First-principles data

At the PBEsol on HSE06 bands + spin-orbit coupling level, AlBAs2 (P-4m2) (uniaxial strain ∥ [001]: -1.6%) (remark: doubtful) shows a hole mobility at 300 K (along the stress) of 780.3 cm²/(V s).

At the PBEsol on HSE06 bands + spin-orbit coupling level, AlBP2 (P-4m2) shows a hole mobility at 300 K (along the stress) of 473.2 cm²/(V s).

According to PBEsol on HSE06 bands + spin-orbit coupling, TiSiC2 (P-4m2) has a hole mobility at 300 K (along the stress) of 119.7 cm²/(V s) and a hole mobility at 300 K (across the stress, on average) of 233.0 cm²/(V s).

At the PBEsol on HSE06 bands + spin-orbit coupling level, B3N2P (I-4m2) (uniaxial strain ∥ [110]: -1.6%) (remark: doubtful) shows a hole mobility at 300 K (along the stress) of 189.6 cm²/(V s).